{"formula": "Ir2CoNi", "sg": "I4/mmm", "xc": "r2SCAN+rVV10", "DOS within ~0.4 eV of E_F [states/eV per atom]": 1.016, "DOS spin polarization near E_F [%]": 9.54, "max. atomic spin moment m_s [μ_B]": 2.153}
{"formula": "ZrMoS₂Te₂", "sg": "Cm", "case": "Ta dopant on a Zr site, 25% Ta-doped", "xc": "BEEF-vdW", "DOS within ~0.4 eV of E_F [states/eV per atom]": 0.630}
{"formula": "Hf₃Co₂Ga₄", "sg": "P3", "case": "neutral Ga on the Hf site, supercell size: 27 atoms", "xc": "HSE06", "DOS within ~0.4 eV of E_F [states/eV per atom]": 0.365}
{"formula": "Fr2VBr6", "sg": "Fm-3m", "case": "In substituting for V, 1 in 4", "xc": "PBEsol", "DOS within ~0.4 eV of E_F [states/eV per atom]": 0.390, "DOS spin polarization near E_F [%]": 81.89, "cell spin magnetic moment [μ_B]": 1.999, "max. atomic spin moment m_s [μ_B]": 0.759}
{"formula": "IrRh₅Sn₈", "sg": "P-1", "xc": "PBEsol", "DOS within ~0.4 eV of E_F [states/eV per atom]": 0.542, "enthalpy of mixing ΔH_mix from the C2/m end members Rh₃Sn₄ and Ir₃Sn₄ [meV atom⁻¹]": -1.768}
{"formula": "ZrSn₃Se₈", "sg": "P2/m", "xc": "rVV10", "remark": "doubtful: it relaxed to a cell whose proportions differ from the given one's by over 8%", "DOS within ~0.4 eV of E_F [states/eV per atom]": 0.338, "G_VRH [GPa]": 14.49, "modulus of elasticity (Hill average) [GPa]": 38.06, "ν (Hill average)": 0.313}
{"formula": "Ta₂Se", "sg": "P4/nmm", "case": "Zr dopant on a Ta site (14-fold site), 1/16 substitution", "xc": "r2SCAN+D3(BJ)", "DOS within ~0.4 eV of E_F [states/eV per atom]": 0.522}
{"formula": "Ag4Al7", "sg": "C2/m", "xc": "HSE12s", "DOS within ~0.4 eV of E_F [states/eV per atom]": 0.272}
{"formula": "Sr₄Mg₃", "sg": "Cmmm", "xc": "LDA", "DOS within ~0.4 eV of E_F [states/eV per atom]": 1.088}
{"formula": "Ti₆Mo₃WRh₂", "sg": "I4mm", "xc": "LDA", "DOS within ~0.4 eV of E_F [states/eV per atom]": 1.015}
{"formula": "Ba₂AgZn₃Sn₄", "sg": "P-4m2", "xc": "SG4", "DOS within ~0.4 eV of E_F [states/eV per atom]": 0.333}
{"formula": "InSb₄Te₇", "sg": "P-3m1", "case": "neutral In on the Sb site (site 1 of 2), supercell size: 36 atoms", "xc": "MS0", "DOS within ~0.4 eV of E_F [states/eV per atom]": 0.240}
{"formula": "Au4Cu4Ge", "sg": "I4/mmm", "case": "Cd substituting for Au, 1 in 12", "xc": "HSE06", "DOS within ~0.4 eV of E_F [states/eV per atom]": 0.231}
{"formula": "W₂N₃", "case": "S dopant on a N site (3-fold site) in a sheet, 1/21 substitution", "xc": "r²SCAN", "DOS within ~0.4 eV of E_F [states/eV per atom]": 0.286}
{"formula": "Ti₃Ge", "sg": "Pm-3n", "case": "Sb dopant on a Ge site, 1/8 substitution", "xc": "v2-sregTM", "DOS within ~0.4 eV of E_F [states/eV per atom]": 1.397}
{"formula": "Ag₃Br₂Cl₂", "sg": "P-1", "case": "I dopant on a Br site, 1/10 substitution", "xc": "r2SCAN+SOC", "DOS within ~0.4 eV of E_F [states/eV per atom]": 0.408}
{"formula": "ZrCuSiP", "sg": "P4/nmm", "case": "neutral Si vacancy, 32-atom cell", "xc": "LDA", "remark": "doubtful", "DOS within ~0.4 eV of E_F [states/eV per atom]": 0.226}
{"formula": "Mn₃FeSe₄F₄", "sg": "P3m1", "xc": "r2SCAN+rVV10", "DOS within ~0.4 eV of E_F [states/eV per atom]": 0.464, "DOS spin polarization near E_F [%]": 7.97, "max. atomic spin moment m_s [μ_B]": 4.116}
{"formula": "In₃AsSb₂", "sg": "P1", "xc": "LDA", "DOS within ~0.4 eV of E_F [states/eV per atom]": 0.381}
{"formula": "LaRhGa", "sg": "P4/nmm", "case": "Zn dopant on a Ga site, 1/8 substitution", "xc": "HSE06", "DOS within ~0.4 eV of E_F [states/eV per atom]": 0.572}
{"formula": "Gd₂Ni₁₂As₇", "sg": "P-6", "case": "Lu dopant on a Gd site (15-fold site), 1/4 substitution", "xc": "PBEsol", "DOS within ~0.4 eV of E_F [states/eV per atom]": 0.605, "DOS spin polarization near E_F [%]": -6.09, "cell spin magnetic moment [μ_B]": 21.22, "max. atomic spin moment m_s [μ_B]": 6.977}
{"formula": "Sc3TlB", "sg": "Pm-3m", "case": "neutral Sc vacancy, 35-atom cell", "xc": "HSE06", "DOS within ~0.4 eV of E_F [states/eV per atom]": 0.619}
{"formula": "NbMoAg₂Al₄", "sg": "Pmm2", "case": "Pd dopant on an Ag site (next to 2 Ag, 6 Al, 2 Mo and 2 Nb), 1/8 substitution", "xc": "PBEsol", "DOS within ~0.4 eV of E_F [states/eV per atom]": 0.646}
{"formula": "AgPd₇Al", "sg": "Imm2", "xc": "LDA", "DOS within ~0.4 eV of E_F [states/eV per atom]": 0.915}